Calculated properties

formula; case; functional; remark; net Si growth per cycle (100 °C) [atoms/nm²]; net Zr growth per cycle (100 °C) [atoms/nm²]; net Si growth per cycle (200 °C) [atoms/nm²]; net Zr growth per cycle (200 °C) [atoms/nm²]; net Si growth per cycle (300 °C) [atoms/nm²]; net Zr growth per cycle (300 °C) [atoms/nm²]
thermal ALD of ZrSi2 on Si-terminated ZrSi2(021) (axes c < a < b) from Zr(CH3)2Cp2, then SiH4; doses: 10 Pa for 2 s then 100 Pa for 10 s, with 5 s purges; a mean-field microkinetic model on RPBE//rev-vdW-DF2 (worse than guessing on published processes); "this model missed its lab check; the model has no sink for the precursor's carbon, so any that stays limits growth; no growth of ZrSi2; that may be false, as this functional puts deposition too far uphill"; 0.00; 0.00; 0.00; 0.00; 0.0059; 0.00